Calculated properties

| formula | case | theory | energy of the doublet relative to the quartet [kJ/mol] |
|---|---|---|---|
| gaseous Co(SiHCl2)(acac) | acac: acetylacetonate | PW6B95-D3(BJ)//ωB97X-D3(BJ) | 24.0 |